{"compound": "C", "space_group": "Fd3̄m, no. 227", "system": "substitutional Pt, q = -1, spin state 2S = 3", "method": "PBEsol (partly with r2SCAN force constants) + T-matrix", "remark": "not checked against measurements; leaves out scattering by the defect's spin or reorientation; from a small supercell, whose images affect the defect strongly", "lowest resonant phonon-scattering frequency (sharp or broad, from the scattering phase shifts) [THz]": 4.5}
{"compound": "wurtzite GaN", "space_group": "P63mc", "system": "interstitial Cu, charge +1", "method": "HSE06 (partly with r2SCAN force constants) + T-matrix", "remark": "not checked against measurements; the defect's scattering is probably a little low; a charged defect's resonance can depend on the cell's size", "lowest resonant phonon-scattering frequency (sharp or broad, from the scattering phase shifts) [THz]": 2.9}
{"compound": "α-Al2O3", "space_group": "R-3c", "system": "interstitial F, charge -1", "method": "HSE06 (partly with r2SCAN force constants) + T-matrix", "remark": "not checked against measurements; the defect's scattering is probably a little low; a charged defect's resonance can depend on the cell's size", "lowest resonant phonon-scattering frequency (sharp or broad, from the scattering phase shifts) [THz]": 5.4}
{"compound": "4H-SiC", "space_group": "P63mc", "system": "Ga on C's site, 4H polytype, hexagonal (h) C site, charge -1", "method": "HSE06 (partly with r2SCAN force constants) + T-matrix", "remark": "not checked against measurements; the defect's scattering is probably a little low; a charged defect's resonance can depend on the cell's size", "lowest resonant phonon-scattering frequency (sharp or broad, from the scattering phase shifts) [THz]": 5.0}